Simulation summary

Zr4AsP3Te2Se2 (space group P1) by HSE → calculated band gap 0.00 eV
Pt4Ge4TeS3 (space group R3) by evGW@r2SCAN → calculated band gap 1.30 eV
SnO2 (space group C2/m) by vdW-DF-C09 → calculated band gap 1.21 eV [experiment: SnO2 (phase not stated): band gap 3.6 eV (bulk, approximate)]
Pt2ScYMg (space group I-4m2), under biaxial strain of +0.5% in the (001) plane by HSE → calculated band gap 0.00 eV